Compound & Case & Method & Remark & Result \\
\hline
bare Mo(110) slab & reaction [C4H9S]* + Hf(NMe2)4 → NMe2* + [C4H9S]Hf(NMe2)3 (Hf(NMe2)4 = tetrakis(dimethylamido)hafnium) at a full inhibitor layer of butanethiol (bound by BuSH → C4H9S* + ½ H2; 5.9 per nm²), 1.54 nm² surface unit cell & r2SCAN+rVV10 & not checked against measurements; an inhibitor lifts off the surface, over an unknown barrier; from a constrained structure, not a true saddle & transition-state energy (relative to the separated reactants) 6.18 eV; activation barrier (from the adsorbed state) 6.80 eV \\
amorphous Si3N4, surface groups: 4.3 NH2/nm² + 4.3 NH/nm² & reaction [C11H19O2]* + Mo(CO)6 → [C11H19O2]Mo(CO)5* + CO at a full inhibitor layer of 2,2,6,6-tetramethyl-3,5-heptanedione (enol) (bound by Hthd + NH2* → C11H19O2* + NH3; 1.7 per nm²), 1.16 nm² surface unit cell & ωB97M-V//r2SCAN+rVV10 & not checked against measurements; its edge-sharing tetrahedra may be unusually reactive; one patch of a glass that a learned potential made; the slab has a lower form & transition-state energy (relative to the separated reactants) 1.48 eV; activation barrier (from the adsorbed state) 1.98 eV; reaction energy (from the separated reactants to the adsorbed products) 1.06 eV; reaction energy (from the separated reactants to the separated products) 1.08 eV \\
amorphous carbon-doped silicon oxide (SiCOH) with a methyl/Si molar ratio of two thirds (represented by Si27C18O45H54) & reaction Si-O + HF → Si-F + H-O of one molecule with one Si-O bond, scissile bond of 1.63 Å chosen to give a low-energy transition structure, attacked Si center bearing 3 O and 1 C, departing O 2-fold coordinated by Si with a bond angle of 134° & PBE0-D3(BJ) on r2SCAN+rVV10 geometries & barely checked against measurements; the glass is a bond-switching model; probably about 0.2 eV too low, to judge by coupled cluster on molecules; the highest of 2 saddles & transition-state energy (relative to the free gas and the empty glass) 0.69 eV; activation barrier (from the molecule's lowest state beside the bond) 1.07 eV \\
amorphous SiO2 with 4.1 OH per nm² & reaction O-H* + Ru(tmm)(CO)3 → O-Ru(CO)3(tmm·H)* (Ru(tmm)(CO)3 = tricarbonyl(trimethylenemethane)ruthenium) at a full inhibitor layer of benzotriazole (bound by benzotriazole + OH* → C6H4N3* + H2O; 2.1 per nm²), 1.45 nm² cell & optB88-vdW//r2SCAN+rVV10 & not checked against measurements; one patch of a glass that a learned potential made; the slab has a lower form & transition-state energy (relative to the separated reactants) 0.50 eV; activation barrier (from the adsorbed state) 1.56 eV; shift of the transition-state energy by the inhibitor (inhibited less uninhibited surface, each at its best site) 0.60 eV; reaction energy (from the separated reactants to the adsorbed products) -0.90 eV \\
bare W(110) slab & reaction Hf(OiPr)4 → Hf(OiPr)3* + OiPr* (Hf(OiPr)4 = tetraisopropoxohafnium) at a full inhibitor layer of bis(dimethylamino)dimethylsilane (bound by SiMe2(NMe2)2 → SiC4H12N* + C2H6N*; 1.3 per nm²), 1.48 nm² surface unit cell & r2SCAN+rVV10 & not checked against measurements; from a constrained structure, not a true saddle; the inhibitors move aside, over an unknown barrier & transition-state energy (relative to the separated reactants) 1.24 eV; activation barrier (from the adsorbed state) 2.21 eV; shift of the transition-state energy by the inhibitor (inhibited less uninhibited surface, each at its best site) 4.72 eV \\
Al2O3 in non-crystalline form & reaction Al-O + H2S → Al-SH + H-O of one molecule with one Al-O bond, lowest identified by screening such bonds & r2SCAN on r2SCAN+rVV10 geometries & barely checked against measurements; a learned potential made the glass; probably about 0.2 eV too low, to judge by coupled cluster on molecules; the search is unsure in glasses with a metal; the molecule may have easier ways to react; the attacked bond doesn't fully break; a higher saddle may lie on the way & transition-state energy (relative to the free gas and the empty glass) 1.21 eV \\
hydroxylated anatase TiO2(001), with 4.7 terminal OH per nm² & reaction O-H* + SiCl4 → O-SiCl3* + HCl (first ligand exchange), 1.28 nm² cell & RPBE//r2SCAN+rVV10 & r2SCAN+rVV10 missed its lab check on barriers; a lower path may exist; the saddle covers only part of the step & transition-state energy (relative to the separated reactants) 1.30 eV; reverse barrier (from the adsorbed products) 1.29 eV \\
clean (100)-oriented TiN surface & reaction [C4H10O3P]* + Ru(tmm)(CO)3 → [C4H10O3P]Ru(tmm)(CO)2* + CO (Ru(tmm)(CO)3 = tricarbonyl(trimethylenemethane)ruthenium) at a full inhibitor layer of butylphosphonic acid (bound by BuPO3H2 → PC4H10O3* + ½ H2; 5.6 per nm²), 1.78 nm² surface unit cell & r2SCAN+rVV10 & not checked against measurements; from a constrained structure, not a true saddle & transition-state energy (relative to the separated reactants) 8.87 eV \\
amorphous Ta2O5 film surface with an areal OH density of 4.7/nm² & reaction O-H* + Ru(EtCp)2 → O-Ru(EtCp)* + EtCpH (Ru(EtCp)2 = bis(ethylcyclopentadienyl)ruthenium) at a full inhibitor layer of (dimethylamino)trimethylsilane (bound by SiMe3(NMe2) + H* → SiC3H9* + C2H7N; 3.9 per nm²), less one molecule per cell,, 1.27 nm² surface unit cell & optB88-vdW//r2SCAN+rVV10 & not checked against measurements; one patch of a glass that a learned potential made; the slab has a lower form & transition-state energy (relative to the separated reactants) 1.48 eV; shift of the transition-state energy by the inhibitor (inhibited less uninhibited surface, each at its best site) 1.64 eV; reaction energy (from the separated reactants to the adsorbed products) 0.81 eV; reaction energy (from the separated reactants to the separated products) 1.76 eV \\
bare Ru(0001) slab & reaction HfCp2Me2 → C12H15Hf* + H* (by C-H scission; HfCp2Me2 = bis(cyclopentadienyl)dimethylhafnium) at a full inhibitor layer of pyridine (bound by pyridine → pyridine*; 2.5 per nm²), 1.57 nm² surface unit cell & rev-vdW-DF2//r2SCAN+rVV10 & not checked against measurements; the inhibitors move aside, over an unknown barrier & transition-state energy (relative to the separated reactants) 1.11 eV; activation barrier (from the adsorbed state) 1.78 eV; shift of the transition-state energy by the inhibitor (inhibited less uninhibited surface, each at its best site) 2.14 eV; reaction energy (from the separated reactants to the adsorbed products) -0.03 eV \\
bare Cu(111) slab & reaction Ta(NMe2)5 → C10H29N5Ta* + H* (by C-H scission; Ta(NMe2)5 = pentakis(dimethylamido)tantalum) at a full inhibitor layer of acetylacetone (enol) (bound by Hacac → C5H7O2* + ½ H2; 2.7 per nm²), 1.48 nm² surface unit cell & r2SCAN+rVV10 & not checked against measurements; an unconfirmed saddle; the inhibitors move aside, over an unknown barrier & transition-state energy (relative to the separated reactants) 0.86 eV; activation barrier (from the adsorbed state) 1.54 eV; shift of the transition-state energy by the inhibitor (inhibited less uninhibited surface, each at its best site) 1.51 eV \\
amorphous HfO2 film surface with an areal OH density of 6.7/nm² & reaction O-H* + Ru(EtCp)2 → O-Ru(EtCp)* + EtCpH (Ru(EtCp)2 = bis(ethylcyclopentadienyl)ruthenium) at a full inhibitor layer of acetic acid (bound by AcOH + OH* → C2H3O2* + H2O; 6.7 per nm²), less one molecule per cell,, 1.19 nm² surface unit cell & r2SCAN+rVV10 & not checked against measurements; a surface atom is drawn up, over an unknown barrier; an unconfirmed saddle; one patch of a glass that a learned potential made & transition-state energy (relative to the separated reactants) 1.88 eV; activation barrier (from the adsorbed state) 2.57 eV; shift of the transition-state energy by the inhibitor (inhibited less uninhibited surface, each at its best site) 1.21 eV \\
hydroxylated (-111) surface of monoclinic ZrO2, with 4.5 bridging OH groups per nm² & reaction [C2H3O2]* + MoCl5 → Cl* + [C2H3O2]MoCl4* at a full inhibitor layer of acetic acid (bound by AcOH + OH* → C2H3O2* + H2O; 4.5 per nm²), less one molecule per cell,, 1.33 nm² surface unit cell & optB88-vdW//r2SCAN+rVV10 & not checked against measurements; from a constrained structure, not a true saddle; the true top may be higher & transition-state energy (relative to the separated reactants) -1.08 eV \\
a-SiO_x with x = 1.75 (simulation cell: Si40O70) & reaction Si-O + HF → Si-F + H-O of one molecule with one Si-O bond, representative scissile bond of 1.62 Å, attacked Si center 4-fold coordinated by O, departing O 2-fold by Si with a bond angle of 135° & PBE0-D3(BJ) on r2SCAN+rVV10 geometries & barely checked against measurements; the glass is a bond-switching model; probably about 0.2 eV too low, to judge by coupled cluster on molecules; the attacked bond doesn't fully break; a higher saddle may lie on the way & transition-state energy (relative to the free gas and the empty glass) 1.17 eV; activation barrier (from the molecule's lowest state beside the bond) 1.56 eV \\
Si(111) with one F bonded to every outermost Si atom & etch step (*Si)3SiF + FNO(g) → (*Si)2SiF2 + *Si(NO) (FNO breaking the Si-Si back bond), surface unit cell of 1.15 nm² & HSE06-D3(BJ)//r2SCAN+rVV10 & r2SCAN+rVV10 missed its lab check on barriers; a lower path may exist; a structure isn't fully relaxed; the path was followed in a higher electronic state & transition-state energy (relative to the separated reactants) -0.05 eV \\
hydrogenated amorphous silicon carbide (a-SiC:H, 42 at.% H, Si40C44H60 cell) & reaction Si-C + HF → Si-F + H-C of one molecule with one Si-C bond, site: one bond selected for low TS energy, length: 1.9 Å, attacked Si neighbours: 4 C, leaving C neighbours: 4 Si, angles to the bond at C: 86°, 121°, 122° & r2SCAN on r2SCAN+rVV10 geometries & barely checked against measurements; the glass is a bond-switching model; probably about 0.2 eV too low, to judge by coupled cluster on molecules & transition-state energy (relative to the free gas and the empty glass) 0.66 eV; activation barrier (from the molecule's lowest state beside the bond) 0.93 eV \\